First-principles data

a free-standing (101) film of 6 cation layers cut from anatase (I41/amd) TiO2, 2×1 cell, bare, doped with 1 Zn for Ti and 1 O vacancy per 39 Å² cell, dopants in the second cation layer by one-shot HSE06 on r2SCAN+rVV10 orbitals and geometries (remark: not checked against measurements) -> solution energy (taking up wurtzite ZnO and giving off rutile TiO2) 1.579 eV per Zn